{"formula": "Ca₃Hg₂As₄", "sg": "C2/m, no. 12", "case": "with the lattice vectors of Ca₃Zn₂As₄", "xc": "PET-OMat-S (machine-learned potential)", "bulk modulus [GPa]": 61}